Computed values

Crystal, System, Functional, Remark, Result
single gas-phase pair of neutral Tc and In atoms, "lowest electronic state found, relative to the separated-atom limit", scalar-relativistic r2SCAN, not checked against measurements; r2SCAN's free Tc atom has a configuration that isn't the lowest in CCSD(T), pair interaction energy at an interatomic distance of 1.8 Å 6.862 eV; pair interaction energy at an interatomic distance of 2 Å 1.397 eV; pair interaction energy at an interatomic distance of 2.2 Å -0.857 eV; pair interaction energy at an interatomic distance of 2.4 Å -1.606 eV
single gas-phase pair of neutral Se and Xe atoms, "lowest electronic state found, relative to the separated-atom limit", scalar-relativistic PBE0, not checked against measurements, pair interaction energy at an interatomic distance of 1.3 Å 71.18 eV; pair interaction energy at an interatomic distance of 1.4 Å 48.63 eV; pair interaction energy at an interatomic distance of 1.5 Å 32.94 eV; pair interaction energy at an interatomic distance of 1.6 Å 22.09 eV; pair interaction energy at an interatomic distance of 1.8 Å 9.600 eV; pair interaction energy at an interatomic distance of 2 Å 3.984 eV
an isolated pair of neutral Ga and I atoms, "lowest electronic state found, relative to the separate atoms", scalar-relativistic CCSD(T), not checked against measurements, pair interaction energy at an interatomic distance of 0.7 Å 788.2 eV; pair interaction energy at an interatomic distance of 0.8 Å 479.5 eV; pair interaction energy at an interatomic distance of 0.9 Å 291.9 eV; pair interaction energy at an interatomic distance of 1 Å 180.7 eV; pair interaction energy at an interatomic distance of 1.1 Å 114.7 eV; pair interaction energy at an interatomic distance of 1.2 Å 74.47 eV
single gas-phase pair of neutral Ar and La atoms, "lowest electronic state found, relative to the separated-atom limit", scalar-relativistic Hartree-Fock, not checked against measurements, pair interaction energy at an interatomic distance of 0.25 Å 10392.6 eV; pair interaction energy at an interatomic distance of 0.3 Å 6751.7 eV; pair interaction energy at an interatomic distance of 0.35 Å 4553.1 eV; pair interaction energy at an interatomic distance of 0.4 Å 3206.0 eV; pair interaction energy at an interatomic distance of 0.45 Å 2340.2 eV; pair interaction energy at an interatomic distance of 0.5 Å 1749.0 eV
an isolated pair of neutral Fe and Co atoms, "lowest electronic state found, relative to the separate atoms", scalar-relativistic PBE0, not checked against measurements, pair interaction energy at an interatomic distance of 2 Å -0.711 eV
single gas-phase pair of neutral F and Mg atoms, "lowest electronic state found, relative to the separated-atom limit", scalar-relativistic PBE0, not checked against measurements, pair interaction energy at an interatomic distance of 0.9 Å 45.87 eV; pair interaction energy at an interatomic distance of 1 Å 26.20 eV; pair interaction energy at an interatomic distance of 1.1 Å 13.22 eV; pair interaction energy at an interatomic distance of 1.2 Å 5.334 eV; pair interaction energy at an interatomic distance of 1.3 Å 0.670 eV; pair interaction energy at an interatomic distance of 1.4 Å -2.011 eV
single gas-phase pair of neutral S and Ca atoms, "lowest electronic state found, relative to the separated-atom limit", scalar-relativistic r2SCAN, not checked against measurements, pair interaction energy at an interatomic distance of 1.6 Å 4.805 eV; pair interaction energy at an interatomic distance of 1.8 Å -0.636 eV; pair interaction energy at an interatomic distance of 2 Å -3.179 eV
single gas-phase pair of neutral La and Lu atoms, "lowest electronic state found, relative to the separated-atom limit", scalar-relativistic Hartree-Fock, not checked against measurements, pair interaction energy at an interatomic distance of 0.4 Å 8496.8 eV; pair interaction energy at an interatomic distance of 0.45 Å 5846.4 eV; pair interaction energy at an interatomic distance of 0.5 Å 4158.3 eV; pair interaction energy at an interatomic distance of 0.6 Å 2260.1 eV; pair interaction energy at an interatomic distance of 0.7 Å 1287.6 eV; pair interaction energy at an interatomic distance of 0.8 Å 766.1 eV
single gas-phase pair of neutral N and Rb atoms, "lowest electronic state found, relative to the separated-atom limit", scalar-relativistic MP2, not checked against measurements, pair interaction energy at an interatomic distance of 0.45 Å 764.2 eV; pair interaction energy at an interatomic distance of 0.5 Å 568.1 eV; pair interaction energy at an interatomic distance of 0.6 Å 333.3 eV; pair interaction energy at an interatomic distance of 0.7 Å 202.5 eV; pair interaction energy at an interatomic distance of 0.8 Å 122.1 eV; pair interaction energy at an interatomic distance of 0.9 Å 72.74 eV
single gas-phase pair of neutral Kr and Os atoms, "lowest electronic state found, relative to the separated-atom limit", scalar-relativistic LDA, not checked against measurements, pair interaction energy at an interatomic distance of 0.8 Å 571.1 eV; pair interaction energy at an interatomic distance of 0.9 Å 353.2 eV; pair interaction energy at an interatomic distance of 1 Å 221.5 eV
single gas-phase pair of neutral Rb and Tc atoms, "lowest electronic state found, relative to the separated-atom limit", scalar-relativistic PBE0, not checked against measurements, pair interaction energy at an interatomic distance of 0.3 Å 9767.3 eV; pair interaction energy at an interatomic distance of 0.4 Å 4632.5 eV; pair interaction energy at an interatomic distance of 0.45 Å 3317.9 eV; pair interaction energy at an interatomic distance of 0.5 Å 2365.3 eV; pair interaction energy at an interatomic distance of 0.6 Å 1298.7 eV; pair interaction energy at an interatomic distance of 0.7 Å 777.4 eV
single gas-phase pair of neutral Zn and Rh atoms, "lowest electronic state found, relative to the separated-atom limit", scalar-relativistic r2SCAN, not checked against measurements, pair interaction energy at an interatomic distance of 1.3 Å 34.42 eV; pair interaction energy at an interatomic distance of 1.4 Å 21.35 eV; pair interaction energy at an interatomic distance of 1.5 Å 13.03 eV; pair interaction energy at an interatomic distance of 1.6 Å 7.719 eV; pair interaction energy at an interatomic distance of 1.8 Å 1.987 eV; pair interaction energy at an interatomic distance of 2 Å -0.317 eV